With r2SCAN+rVV10, we obtain for a 6-atom Nb cluster on bare α-Al2O3(0001) (lowest flat-lying form) (remark: the flat form isn't level) a shortest Nb-Nb distance in the cluster of 2.30 Å, a d$_{min}$(O_surf) of 2.16 Å, a Bader charge transfer from the cluster to the support (positive when the cluster loses electrons) of 1.54 e, a net spin magnetization of the cluster by Hirshfeld partitioning of 0.1 Bohr magnetons and an energy to detach the cluster from the support with its shape held frozen (positive if bound) of 10.89 eV.
Calculations on the Nb cluster of 5 atoms on β-Si$_{3}$N$_{4}$(10$\bar{1}$0) carrying 4.5 NH$_{2}$/nm² and 4.5 NH/nm² (most stable isomer lying flat on the surface) with r2SCAN+rVV10 (remark: the flat form isn't level) yield a shortest Nb-Nb distance in the cluster of 2.20 Å, a d$_{min}$(H_surf) of 1.96 Å, a Bader charge transfer from the cluster to the support (positive when the cluster loses electrons) of 0.54 e, a net spin magnetization of the cluster by Hirshfeld partitioning of 1.1 Bohr magnetons and an energy to detach the cluster from the support with its shape held frozen (positive if bound) of 3.90 eV.